Calculated properties

| Formula | Symmetry | Case | Functional | Remark | Result |
|---|---|---|---|---|---|
| Mo3Si | Pm-3n | Sn at the Si position (SnSi) | PBEsol on r2SCAN geometries | not checked against measurements | solution energy (against bulk Sn and bulk Si) 1.86 eV |
| NbSi2 | P6222 | Be on Si's site | PBEsol on r2SCAN geometries | not checked against measurements | solution energy (against bulk Be and bulk Si) 0.97 eV |